DFT results

Formula & Case & Method & Remark & Result \\
\hline
gas-phase reaction SiCl2(py) → SiCl2 + pyridine & py: pyridine & a collision-limit estimate on CCSD(T)//PBE0-D3(BJ) & not checked against measurements & log₁₀ of the upper-bound high-pressure-limit rate coefficient in s⁻¹ at 200 °C 7.5; log₁₀ of the upper-bound high-pressure-limit rate coefficient in s⁻¹ at 300 °C 9.4; log₁₀ of the upper-bound high-pressure-limit rate coefficient in s⁻¹ at 400 °C 10.7 \\
the gas-phase reaction Si(vinyl)F3 → SiF3 + vinyl & - & a collision-limit estimate on CCSD(T)//PBE0-D3(BJ) & not checked against measurements & log₁₀ of the upper-bound high-pressure-limit rate coefficient in s⁻¹ at 200 °C -30.7; log₁₀ of the upper-bound high-pressure-limit rate coefficient in s⁻¹ at 300 °C -22.1; log₁₀ of the upper-bound high-pressure-limit rate coefficient in s⁻¹ at 400 °C -16.0 \\
the gas-phase reaction Ni(CO)3(thf) → Ni(CO)2(thf) + CO & thf: tetrahydrofuran & a collision-limit estimate on ωB97M-V//PBE0-D3(BJ) & not checked against measurements & log₁₀ of the upper-bound high-pressure-limit rate coefficient in s⁻¹ at 200 °C 7.5; log₁₀ of the upper-bound high-pressure-limit rate coefficient in s⁻¹ at 300 °C 9.3; log₁₀ of the upper-bound high-pressure-limit rate coefficient in s⁻¹ at 400 °C 10.6 \\
gas-phase reaction Ge(hmds)2 → Ge(hmds) + hmds & hmds: bis(trimethylsilyl)amido & a collision-limit estimate on ωB97M(2)//PBE0-D3(BJ) & not checked against measurements & log₁₀ of the upper-bound high-pressure-limit rate coefficient in s⁻¹ at 200 °C -16.5; log₁₀ of the upper-bound high-pressure-limit rate coefficient in s⁻¹ at 300 °C -9.7; log₁₀ of the upper-bound high-pressure-limit rate coefficient in s⁻¹ at 400 °C -4.9 \\
the gas-phase reaction GeMe3(NH2) → GeMe3 + NH2 & - & a collision-limit estimate on CCSD(T)//PBE0-D3(BJ) & not checked against measurements & log₁₀ of the upper-bound high-pressure-limit rate coefficient in s⁻¹ at 200 °C -23.1; log₁₀ of the upper-bound high-pressure-limit rate coefficient in s⁻¹ at 300 °C -16.0; log₁₀ of the upper-bound high-pressure-limit rate coefficient in s⁻¹ at 400 °C -11.0 \\
gas-phase reaction TeH(NEtMe) → TeH + NEtMe & - & a collision-limit estimate on ωB97M-V//PBE0-D3(BJ) & not checked against measurements; spin-orbit coupling is treated only roughly & log₁₀ of the upper-bound high-pressure-limit rate coefficient in s⁻¹ at 200 °C 0.5; log₁₀ of the upper-bound high-pressure-limit rate coefficient in s⁻¹ at 300 °C 3.5; log₁₀ of the upper-bound high-pressure-limit rate coefficient in s⁻¹ at 400 °C 5.6 \\
the gas-phase reaction Co(MeCp)(C4H6) → Co(MeCp) + butadiene & C4H6: butadiene & a collision-limit estimate on PBE0-D3(BJ) & not checked against measurements & log₁₀ of the upper-bound high-pressure-limit rate coefficient in s⁻¹ at 200 °C -5.6; log₁₀ of the upper-bound high-pressure-limit rate coefficient in s⁻¹ at 300 °C -1.0; log₁₀ of the upper-bound high-pressure-limit rate coefficient in s⁻¹ at 400 °C 2.2 \\
gas-phase reaction CoCl → Co + Cl & - & a collision-limit estimate on r2SCAN-D4//PBE0-D3(BJ) & not checked against measurements & log₁₀ of the upper-bound high-pressure-limit rate coefficient in s⁻¹ at 200 °C -26.8; log₁₀ of the upper-bound high-pressure-limit rate coefficient in s⁻¹ at 300 °C -19.5; log₁₀ of the upper-bound high-pressure-limit rate coefficient in s⁻¹ at 400 °C -14.4 \\
gas-phase reaction Co(MeCp)(chd) → Co(chd) + MeCp & chd: 1,3-cyclohexadiene & a collision-limit estimate on r2SCAN-D4//PBE0-D3(BJ) & not checked against measurements; a ground state's spin is unsure & log₁₀ of the upper-bound high-pressure-limit rate coefficient in s⁻¹ at 200 °C -26.4; log₁₀ of the upper-bound high-pressure-limit rate coefficient in s⁻¹ at 300 °C -18.0; log₁₀ of the upper-bound high-pressure-limit rate coefficient in s⁻¹ at 400 °C -12.2 \\
the gas-phase reaction TeMe(NHMe) → TeMe + NHMe & - & a collision-limit estimate on ωB97M-V//PBE0-D3(BJ) & not checked against measurements; spin-orbit coupling is treated only roughly & log₁₀ of the upper-bound high-pressure-limit rate coefficient in s⁻¹ at 200 °C -2.6; log₁₀ of the upper-bound high-pressure-limit rate coefficient in s⁻¹ at 300 °C 1.0; log₁₀ of the upper-bound high-pressure-limit rate coefficient in s⁻¹ at 400 °C 3.6 \\
gas-phase reaction Co(acac)(C2H4)2 → Co(C2H4)2 + acac & acac: acetylacetonato & a collision-limit estimate on ωB97M(2)//PBE0-D3(BJ) & not checked against measurements; far from the other functionals; a ground state's spin is unsure & log₁₀ of the upper-bound high-pressure-limit rate coefficient in s⁻¹ at 200 °C -11.7; log₁₀ of the upper-bound high-pressure-limit rate coefficient in s⁻¹ at 300 °C -6.2; log₁₀ of the upper-bound high-pressure-limit rate coefficient in s⁻¹ at 400 °C -2.4 \\
gas-phase reaction [Al(SiMe3)3]2 → 2 Al(SiMe3)3 & - & a collision-limit estimate on ωB97M(2)//PBE0-D3(BJ) & not checked against measurements & log₁₀ of the upper-bound high-pressure-limit rate coefficient in s⁻¹ at 200 °C 12.1 \\